We ran MACE-MPA-0 (machine-learned potential) on PdNi3 intermetallic (space group Cmmm, No. 65) (uniaxial [001] strain of -0.5%) and found that its energy relative to the unstrained cell is 0.217 meV/atom and its uniaxial stress, positive in tension is -1.150 GPa.

We ran PBE on ordered HfSnSe0.5S3.5 (space group P1, No. 1) (remark: doubtful: the gap is so narrow that the bands may be inverted) and found that its mean electron effective mass is 0.47 electron masses.

We ran GFN1-xTB (tight binding) on ordered GaP0.5As0.5 (space group Pmc2_1, No. 26) (uniaxial [010] strain of +3.6%) and found that its volume is 23.6 Å³ per atom.

We ran SCAN on ZnNa2GeO4 (space group Pmm2, No. 25) and found that its calculated smallest direct gap is 0.213 eV.

We ran LDA on BiSe (space group P21/c) (remark: doubtful: it includes the strain energy of another functional's geometry) and found that its formation energy is -0.16 eV per atom. In experiments on BiSe (P-3m1), the formation enthalpy is -44 kJ/mol (298.15 K, solution calorimetry).

When ZnCd2S2Se (space group I-4m2, No. 119) ((001) in-plane biaxial strain of +1%) is calculated with PBEsol (remark: without LO-TO splitting), the highest zone-center phonon frequency is 288 cm⁻¹.

When InAgSi2O6 (space group I-42m) (at 12 GPa) is calculated with LDA, the calculated smallest direct gap is 1.334 eV.

When rutile titanium(IV) oxide (space group P4_2/mnm, No. 136) is calculated with LDA, the energy relative to the anatase structure is 5.81 meV/atom.

When the lead ruthenium tantalum oxide Pb2RuTaO6 (space group Pmm2, No. 25) is calculated with AM05, the net magnetic moment is 0.09 μB per atom.

We ran PET-MAD-S 1.6 (machine-learned potential) on eulytine (bismuth orthosilicate) (uniaxial [001] strain of +0.8%) and found that its energy relative to the unstrained cell is 0.359 meV/atom and its uniaxial stress, positive in tension is 1.005 GPa.

When the tungsten tantalum rhenium sulfide W2TaReS8 (space group P-6m2, No. 187) (uniaxial [11-20] strain of +2%) is calculated with PBE+D3(BJ), the density of states within about 0.4 eV of the Fermi level is 0.356 states/eV per atom, the spin polarisation near the Fermi level is 11.00 %, the largest spin moment on one atom is 0.363 μB, the energy relative to the unstrained cell is 3.558 meV/atom and the uniaxial stress, positive in tension is 3.090 GPa.

When a 2D sheet of WSSe is calculated with revPBE (remark: doubtful), the electron affinity is 3.32 eV.

When Ge2SbScTe5 (space group P3m1, No. 156) ((0001) in-plane biaxial strain of +1.2%) is calculated with rVV10, the lattice constant a is 4.318 Å, the lattice constant c is 17.03 Å, the density is 5.737 g/cm³, the mean distance to the nearest neighbour is 2.964 Å, the shortest distance from Te to its first shell of neighbours is 2.927 Å and the longest distance from Te to its first shell of neighbours is 3.180 Å.

We ran PBEsol on zincblende magnesium monoxide and found that its density is 2.801 g/cm³, its mean distance to the nearest neighbour is 1.980 Å, its lattice constant a is 4.572 Å and its mean distance from the Mg site to its 4 nearest neighbours is 1.980 Å. Experimentally, MgO (magnesia, Fm-3m) has a density of 3.58 g/cm³.

We ran PBEsol on MnFeIr3Ni3 intermetallic (space group P-4m2, No. 115) and found that its formation energy is -0.08 eV per atom.

When calcite-type manganous carbonate is calculated with PBE (remark: not the ground state), the largest spin moment on one atom is 4.243 μB. As measured, it has an ordered moment of 5 μB (calcite, for Mn).